DFT results

La(111)/C-terminated antiperovskite-structured Ti3AlC(001) by r2SCAN+rVV10 -> work of separation (WoS) 2.39 J/m2, effective work of adhesion min(W_sep, 2γ_metal) 1.70 J/m2, θc 0 deg, interface distance d_int 2.31 Å